First-principles data

Within HSE06 ΔSCF on r²SCAN+rVV10 geometries, a surface Zr atom (bonded to 6 O and H; 1.4 Å below the adsorbate-free surface's top heavy atom) beside intact adsorbed SiH2(NHtBu)2 on clean monoclinic ZrO₂(-111) slab (0.75 nm⁻² coverage) (remark: its lab check passed, but had no case like this; less sure for a transition metal in a compound) is found to have a core-level Zr 3d5/2 binding-energy shift (relative to the substrate's own line) of 0.01 eV.